MFM capacitor at 0 V (ferroelectric: tetragonal P4mm PbZr0.5Ti0.5O3 (001), both electrodes: Rh (001)), 17 cation monolayers, terminated by (Zr,Ti)O2 planes, ordered alloy, strained fcc Rh fitted to the film, sharp single-domain model by LDA on r2SCAN+rVV10 geometries (remark: the same calculation in r2SCAN+rVV10 missed its lab check; the electrode is strained by up to 6.0%; a band edge may be pinned at the Fermi level; includes any change in the interface's bonding) -> change in electron Schottky barrier height on polarization reversal (P away from minus toward the electrode) 0.87 eV
zircon-type ZrSiO4, P_{Si} center, charge 0, spin 1/2, about Cs symmetry, nucleus: O with 1 P at 1.52 Å and 2 Zr at 2.28 to 2.31 Å, 2.28 Å from the atom with the most spin by hybrid DFT (HSE06) (remark: this charge is never the stable one) -> p-orbital spin population in the atom's PAW sphere -0.002 electrons
the aqueous cleavage of the Si-O bond of Si(OH)2-O in the ring Si(OH)2O(SiH2O)4 (a cluster model of SiO2) by water (helped by NH3), 3 further explicit waters, etchant at 1 mol/L, associative path by r2SCAN-D4/SMD//B3LYP-D4 (remark: this method missed its lab check; the change with temperature is unreliable) -> log10 k (Eyring, per bond, k in s⁻¹, 80 °C, 1 M etchant) 3.8
amorphous GaZnO_x (Ga/Zn = 2/1), O atom (bonded to 3 Ga; 3.99 Å from the defect) at an O vacancy (charge 0; the missing O was bonded to 3 Ga; nearest metals Ga at 1.3 Å, Ga at 1.8 Å, Ga at 2.9 Å, Zn at 3.4 Å and Ga at 3.5 Å) by DFT (r2SCAN) (remark: not checked against measurements; a learned potential made the glass; includes a lasting rearrangement of the glass; with the core hole its sign may differ) -> O 1s BE shift (initial state only) vs. mean O BE of the defect-free film 0.24 eV, O 1s BE shift (initial state only, same atom, defective minus pristine) 0.03 eV
RP Ba4Ti3O10, (001) thin film, biaxial strain ε = +2%, Fmm2 symmetry by r2SCAN+rVV10 (remark: not checked against measurements) -> effective CN of Ti atoms 4.9, maximum deviation of titanium from its ideal crystallographic position 0.22 Å, maximum deviation of oxygen from its ideal crystallographic position 0.10 Å
α-quartz silica (P3_221), S_{O}-H_{i} associate, spin-polarized, total moment 1 μB at charge state +2 and 0 μB at charge state +1, not the lowest-energy structure but a metastable one at charge state +1 by hybrid DFT (HSE06) (remark: the same atoms are lower as another defect; the pair isn't bound at some charges; such barriers missed their lab check, and real ones can be far lower) -> classical thermal barrier for hole capture from the 1D configuration-coordinate model, starting charge state +1 0.17 eV, Marcus barrier for hole capture in charge state +1 0.17 eV
metal-insulator-metal stack (amorphous HfO2, Ti3AlC(001) electrodes), Al atom (bonded to 1 O at 1.85 Å and 6 Ti at 2.73 to 2.85 Å; bonded to the added O; 0.3 Å into the electrode from the electrode's outer plane) at interstitial O (1.2 Å outside the electrode's outer plane) in a stack by LAK ΔSCF on r2SCAN geometries (remark: atoms' shifts narrowly missed their lab check; one small model of the interface; includes a wider rearrangement of the stack; the stack's own moments are left out; the frozen core made Al's shifts 12% off in test molecules) -> Al 2p binding energy shift with respect to the average peak position within the electrode without the defect 0.03 eV
amorphous GaZnO_x (Ga/Zn = 5/1), Ga atom (with a share of the trapped electrons; neighbours O at 1.94, 1.96 and 1.99 Å; nearest metal Zn at 2.49 Å; 2.6 Å from the defect) at interstitial H (charge -1; as a hydroxyl; nearest metals Ga at 2.4 Å, Ga at 2.5 Å, Ga at 2.5 Å, Ga at 2.6 Å and Zn at 2.6 Å) by DFT (r2SCAN) (remark: such values missed their lab check; a learned potential made the glass; metals trap two of the electrons; includes a lasting rearrangement of the glass) -> ⁷¹Ga quadrupole coupling constant (C_Q) -28.4 MHz, asymmetry parameter η of the electric field gradient tensor 0.27
HZO (Pc), Al_{Zr}-H_{i} associate, polar orthorhombic phase, Hf and Zr in alternate (001) planes, charge -1, spin 1/2, about C1 symmetry, nucleus: Zr with 7 O at 2.09 to 2.48 Å, with the most spin by r2SCAN on HSE06 geometries (remark: hardly checked against measurements for such a metal; this charge is never the stable one; much of the isotropic part may be the PAW potential's error; the isotropic part is numerically unsure by about 3 MHz; the orbital term is left out, and may be large; the isotropic part lacks core polarization; in a test radical the isotropic part was over 25% off the all-electron value) -> isotropic hyperfine parameter a for zirconium-91 61.2 MHz
H-terminated Ge(111) (one H per surface Ge atom), etch step (*Ge)SiH2Cl + H2O(g) → *GeH + SiH2Cl(OH)(g) (H2O breaking the last Si-Ge back bond), supercell cross-section 1.25 nm² by HSE06-D3(BJ)//r2SCAN+rVV10 with a CCSD(T) cluster correction (remark: not checked against measurements) -> initial-state adsorption energy E_ad (negative for binding) -0.16 eV, reaction energy ΔE_r (free reactants → free products) -0.46 eV, energy change on forming the adsorbed products from the separated reactants -0.75 eV, E_des of the gaseous product 0.29 eV
amorphous GaZnO_x (Ga/Zn = 1/5), O atom (bonded to 4 Zn at 1.95 to 2.08 Å) (the higher in coupling of 2 such), pristine structure from quench run 4 by HSE06 on r2SCAN geometries (remark: such values missed their lab check; a learned potential made the glass) -> ¹⁷O quadrupolar coupling constant C_Q 2.32 MHz
the gas-phase dissociative ionization e⁻ + InMe3(OMe2) → InMe3 + Me2O⁺ + 2 e⁻ by CCSD(T)//ωB97X-D3(BJ) (remark: not checked against measurements) -> 0 K thermochemical limit for the reaction 10.50 eV